r²SCAN gives tetragonal ZnRu$_{4}$Nb$_{3}$ [#139] a Nb 4d orbital occupancy per atom of 4.0, a DOS-weighted average of E − E$_{F}$ over occupied Nb 4d states of -3.56 eV, a Ru 4d orbital occupancy per atom of 7.3, a DOS-weighted average of E − E$_{F}$ over occupied Ru 4d states of -3.31 eV, a Zn 3d orbital occupancy per atom of 10 and a DOS-weighted average of E − E$_{F}$ over occupied Zn 3d states of -7.48 eV.
r2SCAN+rVV10 predicts that triclinic C$_{14}$H$_{20}$AuNS [#2] has a C 2p orbital occupancy per atom of 2.9, a mean energy of the filled carbon 2p states measured from the valence band edge of -5.15 eV, a S 3p orbital occupancy per atom of 4.4 and a mean energy of the filled sulfur 3p states measured from the valence band edge of -2.39 eV.
r²SCAN gives orthorhombic Pd$_{2}$Mg$_{2}$La$_{3}$Si$_{4}$ [#71] a La 5d orbital occupancy per atom of 2.1, a DOS-weighted average of E − E$_{F}$ over occupied La 5d states of -2.39 eV, a La 4f orbital occupancy per atom of 0.2, a DOS-weighted average of E − E$_{F}$ over occupied La 4f states of -1.64 eV, a Pd 4d orbital occupancy per atom of 9.2 and a DOS-weighted average of E − E$_{F}$ over occupied Pd 4d states of -3.51 eV.
r2SCAN+U predicts that monoclinic Co$_{2}$LaSr$_{3}$O$_{8}$ [#8] has an O 2p orbital occupancy per atom of 5.1 and a mean energy of the filled oxygen 2p states measured from the valence band edge of -2.31 eV.
r²SCAN predicts that orthorhombic SrZrF$_{6}$ (strontium hexafluorozirconate) [#67] has a Zr 4d orbital occupancy per atom of 1.5, a mean energy of the filled zirconium 4d states measured from the valence band edge of -2.73 eV, a F 2p orbital occupancy per atom of 5.6 and a mean energy of the filled fluorine 2p states measured from the valence band edge of -1.50 eV.
r²SCAN gives tetragonal IrMnCeSi$_{2}$ [#119] a Ce 5d orbital occupancy per atom of 2.5, a DOS-weighted average of E − E$_{F}$ over occupied Ce 5d states of -2.92 eV, a Ce 4f orbital occupancy per atom of 1.1, a DOS-weighted average of E − E$_{F}$ over occupied Ce 4f states of -0.46 eV, a Mn 3d orbital occupancy per atom of 5.6 and a DOS-weighted average of E − E$_{F}$ over occupied Mn 3d states of -3.01 eV.
r²SCAN gives tetragonal Ga$_{5}$CuY [#123] a Ga 4p orbital occupancy per atom of 2.0 and a DOS-weighted average of E − E$_{F}$ over occupied Ga 4p states of -3.73 eV.
r2SCAN+U predicts that NiFe3V2(PO4)6 [P1] has a P 3p orbital occupancy per atom of 1.0, a mean energy of the filled phosphorus 3p states measured from the valence band edge of -5.67 eV, an O 2p orbital occupancy per atom of 5.1 and a mean energy of the filled oxygen 2p states measured from the valence band edge of -3.49 eV.
r2SCAN+rVV10 predicts that RbEuCl3 [Pnma] has a Cl 3p orbital occupancy per atom of 5.5 and a mean energy of the filled chlorine 3p states measured from the valence band edge of -5.32 eV.
r2SCAN+rVV10 predicts that monoclinic PdC$_{10}$N$_{2}$H$_{10}$I$_{2}$ [#12] has a N 2p orbital occupancy per atom of 3.5, a mean energy of the filled nitrogen 2p states measured from the valence band edge of -5.97 eV, a H 1s orbital occupancy per atom of 0.7, a mean energy of the filled hydrogen 1s states measured from the valence band edge of -6.71 eV, a Pd 4d orbital occupancy per atom of 8.9 and a mean energy of the filled palladium 4d states measured from the valence band edge of -1.86 eV.
r²SCAN predicts that tetragonal RhRu$_{4}$Ta$_{5}$ [#123] has a Ta 5d orbital occupancy per atom of 3.8, a DOS-weighted average of E − E$_{F}$ over occupied Ta 5d states of -3.20 eV, a Ru 4d orbital occupancy per atom of 7.3, a DOS-weighted average of E − E$_{F}$ over occupied Ru 4d states of -3.33 eV, a Rh 4d orbital occupancy per atom of 8.2 and a DOS-weighted average of E − E$_{F}$ over occupied Rh 4d states of -3.26 eV.
r²SCAN gives hexagonal PbLuH [#187] a Pb 6p orbital occupancy per atom of 2.6, a DOS-weighted average of E − E$_{F}$ over occupied Pb 6p states of -2.32 eV, a H 1s orbital occupancy per atom of 1.1 and a DOS-weighted average of E − E$_{F}$ over occupied H 1s states of -5.47 eV.
r²SCAN predicts that monoclinic CsH$_{5}$I$_{2}$O$_{6}$F$_{4}$ [#14] has an O 2p orbital occupancy per atom of 4.9, a mean energy of the filled oxygen 2p states measured from the valence band edge of -2.67 eV, a F 2p orbital occupancy per atom of 5.6 and a mean energy of the filled fluorine 2p states measured from the valence band edge of -3.02 eV.
r²SCAN predicts that orthorhombic Zn$_{4}$ScY$_{5}$ [#47] has an Y 4d orbital occupancy per atom of 2.4, a DOS-weighted average of E − E$_{F}$ over occupied Y 4d states of -1.56 eV, a Sc 3d orbital occupancy per atom of 1.7, a DOS-weighted average of E − E$_{F}$ over occupied Sc 3d states of -0.79 eV, a Zn 3d orbital occupancy per atom of 9.9 and a DOS-weighted average of E − E$_{F}$ over occupied Zn 3d states of -7.19 eV.
r2SCAN+rVV10 predicts that tetragonal Bi$_{2}$SnSr [#123] has a Bi 6p orbital occupancy per atom of 3.5 and a DOS-weighted average of E − E$_{F}$ over occupied Bi 6p states of -2.53 eV.
r2SCAN+rVV10 gives orthorhombic Ca$_{5}$Ge$_{2}$Te$_{2}$ [#64] a Ge 4s orbital occupancy per atom of 1.6, a mean energy of the filled germanium 4s states measured from the valence band edge of -7.46 eV, a Ge 4p orbital occupancy per atom of 4.1, a mean energy of the filled germanium 4p states measured from the valence band edge of -1.12 eV, a Te 5s orbital occupancy per atom of 1.8 and a mean energy of the filled tellurium 5s states measured from the valence band edge of -11.25 eV.
r2SCAN+rVV10 gives CsCmSiS4 [Pnma] a S 3p orbital occupancy per atom of 4.7 and a mean energy of the filled sulfur 3p states measured from the valence band edge of -1.88 eV.
r2SCAN+rVV10 gives orthorhombic UPaLiSe$_{4}$ [#74] a Se 4p orbital occupancy per atom of 4.5 and a mean energy of the filled selenium 4p states measured from the valence band edge of -3.31 eV.
r²SCAN predicts that tetragonal In$_{4}$Ti$_{2}$Y [#139] has an Y 4d orbital occupancy per atom of 2.1, a DOS-weighted average of E − E$_{F}$ over occupied Y 4d states of -1.97 eV, a Ti 3d orbital occupancy per atom of 2.9, a DOS-weighted average of E − E$_{F}$ over occupied Ti 3d states of -1.27 eV, an In 5s orbital occupancy per atom of 1.1 and a DOS-weighted average of E − E$_{F}$ over occupied In 5s states of -6.12 eV.
r²SCAN predicts that Na2AcCrH8 [P-3m1] has a H 1s orbital occupancy per atom of 1.3 and a mean energy of the filled hydrogen 1s states measured from the valence band edge of -2.26 eV.
r2SCAN+rVV10 gives tetragonal SrBaOTe [#129] a Ba 5p orbital occupancy per atom of 5.9, a mean energy of the filled barium 5p states measured from the valence band edge of -11.96 eV, an O 2p orbital occupancy per atom of 5.4, a mean energy of the filled oxygen 2p states measured from the valence band edge of -1.51 eV, a Te 5s orbital occupancy per atom of 1.8 and a mean energy of the filled tellurium 5s states measured from the valence band edge of -9.31 eV.
r2SCAN+rVV10 predicts that triclinic C$_{6}$H$_{13}$N$_{3}$O$_{2}$S [#2] has a C 2p orbital occupancy per atom of 2.8, a mean energy of the filled carbon 2p states measured from the valence band edge of -5.48 eV, a H 1s orbital occupancy per atom of 0.6, a mean energy of the filled hydrogen 1s states measured from the valence band edge of -5.64 eV, an O 2p orbital occupancy per atom of 4.8 and a mean energy of the filled oxygen 2p states measured from the valence band edge of -2.88 eV.
r²SCAN predicts that tetragonal Sn$_{2}$Cu$_{9}$Y [#127] has an Y 4d orbital occupancy per atom of 2.3, a DOS-weighted average of E − E$_{F}$ over occupied Y 4d states of -2.72 eV, a Cu 3d orbital occupancy per atom of 9.8, a DOS-weighted average of E − E$_{F}$ over occupied Cu 3d states of -3.13 eV, a Sn 5s orbital occupancy per atom of 1.4 and a DOS-weighted average of E − E$_{F}$ over occupied Sn 5s states of -8.02 eV.
r²SCAN predicts that monoclinic AuPd$_{2}$Mg$_{8}$ [#12] has a Pd 4d orbital occupancy per atom of 9.7, a DOS-weighted average of E − E$_{F}$ over occupied Pd 4d states of -3.31 eV, an Au 5d orbital occupancy per atom of 9.8 and a DOS-weighted average of E − E$_{F}$ over occupied Au 5d states of -5.22 eV.
r²SCAN gives cubic WYBaNaO$_{6}$ [#216] an O 2p orbital occupancy per atom of 5.0 and a mean energy of the filled oxygen 2p states measured from the valence band edge of -2.01 eV.
r²SCAN gives trigonal AuRh$_{3}$Zr$_{2}$ [#164] a Zr 4d orbital occupancy per atom of 2.9, a DOS-weighted average of E − E$_{F}$ over occupied Zr 4d states of -3.19 eV, a Rh 4d orbital occupancy per atom of 8.4, a DOS-weighted average of E − E$_{F}$ over occupied Rh 4d states of -2.89 eV, an Au 5d orbital occupancy per atom of 9.6 and a DOS-weighted average of E − E$_{F}$ over occupied Au 5d states of -5.11 eV.
r2SCAN+U gives MgMnFeO4 [P4122] a Mn 3d orbital occupancy per atom of 4.9, a mean energy of the filled manganese 3d states measured from the valence band edge of -3.87 eV, a Fe 3d orbital occupancy per atom of 5.7, a mean energy of the filled iron 3d states measured from the valence band edge of -6.09 eV, an O 2p orbital occupancy per atom of 5.2 and a mean energy of the filled oxygen 2p states measured from the valence band edge of -3.62 eV.
r2SCAN+rVV10 gives La2AuTe [Cmcm] a La 5d orbital occupancy per atom of 2.2, a DOS-weighted average of E − E$_{F}$ over occupied La 5d states of -2.49 eV, a La 4f orbital occupancy per atom of 0.2, a DOS-weighted average of E − E$_{F}$ over occupied La 4f states of -2.26 eV, an Au 5d orbital occupancy per atom of 9.5 and a DOS-weighted average of E − E$_{F}$ over occupied Au 5d states of -4.94 eV.
r²SCAN predicts that tetragonal Ir$_{3}$NiY$_{2}$Si$_{4}$ [#115] has an Y 4d orbital occupancy per atom of 2.1, a DOS-weighted average of E − E$_{F}$ over occupied Y 4d states of -2.93 eV, a Ni 3d orbital occupancy per atom of 8.8, a DOS-weighted average of E − E$_{F}$ over occupied Ni 3d states of -2.36 eV, an Ir 5d orbital occupancy per atom of 8.1 and a DOS-weighted average of E − E$_{F}$ over occupied Ir 5d states of -3.53 eV.
r²SCAN predicts that YAgGa [P-62m] has a Ga 4p orbital occupancy per atom of 2.6 and a DOS-weighted average of E − E$_{F}$ over occupied Ga 4p states of -1.92 eV.
r²SCAN predicts that trigonal Rh$_{2}$CoSc$_{3}$ [#164] has a Sc 3d orbital occupancy per atom of 1.8, a DOS-weighted average of E − E$_{F}$ over occupied Sc 3d states of -2.28 eV, a Co 3d orbital occupancy per atom of 7.9, a DOS-weighted average of E − E$_{F}$ over occupied Co 3d states of -1.84 eV, a Rh 4d orbital occupancy per atom of 8.4 and a DOS-weighted average of E − E$_{F}$ over occupied Rh 4d states of -2.84 eV.
r2SCAN+rVV10 gives orthorhombic In$_{4}$Ba$_{5}$Po$_{4}$S$_{7}$ [#44] a Ba 5p orbital occupancy per atom of 6.0, a mean energy of the filled barium 5p states measured from the valence band edge of -12.91 eV, an In 5s orbital occupancy per atom of 1.0, a mean energy of the filled indium 5s states measured from the valence band edge of -6.15 eV, an In 5p orbital occupancy per atom of 1.7 and a Po 6p orbital occupancy per atom of 4.6.